DFT results

Li2AgNpCl8 (space group P-1) by r2SCAN+U -> 4d-projected electron count per Ag site in the occupied bands 9.5, occupied Ag 4d band center relative to the valence band maximum -3.15 eV, 6d-projected electron count per Np site in the occupied bands 2.1, 5f-projected electron count per Np site in the occupied bands 3.8, occupied Np 5f band center relative to the valence band maximum -1.26 eV, 3p-projected electron count per Cl site in the occupied bands 5.4
La2CuScSe5 (space group Cmc21) by r²SCAN -> 5d-projected electron count per La site in the occupied bands 1.8, 4f-projected electron count per La site in the occupied bands 0.2, occupied La 4f band center relative to the valence band maximum -2.20 eV, 3d-projected electron count per Cu site in the occupied bands 9.7, occupied Cu 3d band center relative to the valence band maximum -2.08 eV, 3d-projected electron count per Sc site in the occupied bands 1.7
Y2NiCu3Al4 (space group P-4m2, No. 115) by r²SCAN -> 4d-projected electron count per Y site in the occupied bands 2.1, normalized first moment of the occupied Y 4d projected density of states about EF -2.17 eV, 3d-projected electron count per Ni site in the occupied bands 8.9, normalized first moment of the occupied Ni 3d projected density of states about EF -1.88 eV, 3d-projected electron count per Cu site in the occupied bands 9.7, normalized first moment of the occupied Cu 3d projected density of states about EF -3.64 eV
YOsB4 (space group Pbam) by r²SCAN -> 4d-projected electron count per Y site in the occupied bands 2.0, normalized first moment of the occupied Y 4d projected density of states about EF -4.49 eV, 5d-projected electron count per Os site in the occupied bands 6.7, normalized first moment of the occupied Os 5d projected density of states about EF -3.73 eV, 2p-projected electron count per B site in the occupied bands 2.5, normalized first moment of the occupied B 2p projected density of states about EF -5.17 eV
RhPtAuIn (space group Pmmm) by r²SCAN -> 5s-projected electron count per In site in the occupied bands 1.2, normalized first moment of the occupied In 5s projected density of states about EF -6.31 eV, 5p-projected electron count per In site in the occupied bands 2.0, normalized first moment of the occupied In 5p projected density of states about EF -4.24 eV
VCu4Zn5 (space group P4/mmm, No. 123) by r²SCAN -> 3d-projected electron count per V site in the occupied bands 4.2, normalized first moment of the occupied V 3d projected density of states about EF -1.49 eV, 3d-projected electron count per Cu site in the occupied bands 9.8, normalized first moment of the occupied Cu 3d projected density of states about EF -3.36 eV, 3d-projected electron count per Zn site in the occupied bands 10, normalized first moment of the occupied Zn 3d projected density of states about EF -7.67 eV
CaScAu2Si2 (space group P-6m2) by r²SCAN -> 3d-projected electron count per Sc site in the occupied bands 2.0, normalized first moment of the occupied Sc 3d projected density of states about EF -2.72 eV, 5d-projected electron count per Au site in the occupied bands 9.6, normalized first moment of the occupied Au 5d projected density of states about EF -5.66 eV, 3p-projected electron count per Si site in the occupied bands 3.3, normalized first moment of the occupied Si 3p projected density of states about EF -3.67 eV
Sr4Pd5P5 (space group Cmcm, No. 63) by r²SCAN -> 4d-projected electron count per Pd site in the occupied bands 9.3, normalized first moment of the occupied Pd 4d projected density of states about EF -3.22 eV, 3p-projected electron count per P site in the occupied bands 4.1, normalized first moment of the occupied P 3p projected density of states about EF -3.34 eV